Simulation summary

CoNiB₂ (Pmc2₁); HSE06 hybrid DFT; computed Eg: 0.0 eV